DFT results

| crystal | system | functional | outward z-displacement of C at time 36.93 fs [Å] | outward z-displacement of C at time 47.67 fs [Å] |
|---|---|---|---|---|
| freestanding graphene | recoil ejection of C from the surface, 3.91 nm² cell at 0 K, one run after an energy transfer of 21.82 eV knocks the outermost C outward along the normal, initially 3 C–C bonds to the surface | r2SCAN molecular dynamics | 3.54 | 4.08 |